Computed values

Compound; Symmetry; System; Functional; Remark; Result
Cd2 Hg3 S1 Te4; Cm; -1.6% [010] uniaxial strain; Stillinger-Weber (force field); -; "energy relative to the unstrained structure 1.289 meV/atom; uniaxial stress σ (positive in tension) -0.801 GPa"
strontium tin oxide (SrSnO₃); Cmcm; +0.8% [100] uniaxial strain; rigid-ion Morse (force field); -; "energy relative to the unstrained structure 0.710 meV/atom; uniaxial stress σ (positive in tension) 2.122 GPa"
As1 Ga2 Sb1; Cm; ε = +3% along [100], all other strain components zero; PET-OMat-S (machine-learned potential); -; "energy relative to the unstrained structure 7.515 meV/atom; uniaxial stress σ (positive in tension) 2.905 GPa"
In₇Sn₂ intermetallic; P3̄1m; (112̄0) biaxial strain, ε∥ = +1.6%, ε⊥ = 0; HSE12s; -; "energy relative to the unstrained structure 3.887 meV/atom; average in-plane stress (tensile positive) 1.422 GPa"
hcp Mg; -; ε = -3.6% along [112̄0], all other strain components zero; WC; doubtful; energy relative to the unstrained structure 6.549 meV/atom
CoPt₂Al₄ intermetallic; R3̄m; biaxially strained by -1.2% in the (0001) plane; MACE-MPA-0 (machine-learned potential); -; "energy relative to the unstrained structure 4.082 meV/atom; average in-plane stress (tensile positive) -3.693 GPa"
zircon-type LuVO4; I41/amd; +2.4% uniaxial strain along [001], other dimensions held; r²SCAN+D3(BJ)-ATM+SOC; -; "energy relative to the unstrained structure 7.018 meV/atom; uniaxial stress σ (positive in tension) 7.145 GPa"
Cd1 In1 P1 S1; R3m; -2.4% [0001] uniaxial strain; PBEsol; -; "energy relative to the unstrained structure 4.379 meV/atom; uniaxial stress σ (positive in tension) -2.087 GPa"